Calculated properties

rhombohedral SrGa₂N₂ in R3̄m by DFT (r2SCAN) => bulk modulus 122 GPa
hexagonal Cu₃As in P6₃cm by DFT (r2SCAN) => bulk modulus 118 GPa